Calculated properties

Calculations on the cesium thallium chloride CsTl2Cl6 [Fd-3m] with HSEsol yield a formation enthalpy of -1.0 eV per atom.
Calculations on the calcium manganese oxide Ca5Mn2O7 [P-1] with r2SCAN+U yield a volume of 13 Å³ per atom.
Calculations on strontium subnitride (Sr2N) [R-3m] with r2SCAN+rVV10 yield a total magnetic moment per atom of 0.0 Bohr magnetons per atom.
With r2SCAN meta-GGA, we obtain for the cobalt phosphide Co12P7 [P-6] a formation enthalpy of -0.4 eV per atom.
With r2SCAN+rVV10, we obtain for CdCsBrCl2 [P4/mmm] a volume of 30 Å³ per atom.
Calculations on the sodium iron nitride Na3Fe2N4 [Pnma] with r2SCAN meta-GGA yield a volume of 13 Å³ per atom.
Calculations on sodium tetrafluoroborate (NaBF4) [Pmn2_1] with r2SCAN meta-GGA yield a bulk modulus B of 25 GPa.
Calculations on the lithium europium arsenide LiEuAs [Pnma] (U: 5, valence: 2) with r2SCAN+U, with Eu²⁺ and U = 5 eV yield a highest filled 4f level in r2SCAN+U of -1.4 eV and an energy position of the first unoccupied 4f state from r²SCAN+U of 8.7 eV.
With r2SCAN+rVV10, we obtain for Rb3AsTe4 [I-43m] a volume of 41 Å³ per atom.
Calculations on the cobalt beryllium silicide CoBeSi [P4/nmm] with r2SCAN meta-GGA yield a volume of 11 Å³ per atom.
With r2SCAN meta-GGA, we obtain for the barium manganese copper phosphide BaMnCuP2 [P4_2/mmc] a volume of 20 Å³ per atom.
Calculations on the potassium neptunium oxide K3Np4O12 [P4mm] with r2SCAN meta-GGA yield a D_calc of 6.85 g/cc.
With r2SCAN meta-GGA, we obtain for the sodium cobalt oxide NaCo2O4 [C2/m] a volume of 11 Å³ per atom.
With r2SCANh, we obtain for the copper magnesium aluminum selenide CuMg2AlSe4 [I-4] a total magnetic moment per atom of 0.0 Bohr magnetons per atom.
With DFT (PBE), we obtain for the manganese iron arsenide MnFeAs [P4/nmm] a total magnetic moment per atom of 0.0 Bohr magnetons per atom.
Calculations on the thallium tantalum selenide TlTaSe3 [Pnma] with r2SCAN meta-GGA yield a D_calc of 7.75 g/cc, a formation energy ΔE_cp relative to the most competing phases of -7 meV atom⁻¹ and a crystal binding energy relative to isolated atoms of 4.30 eV per atom.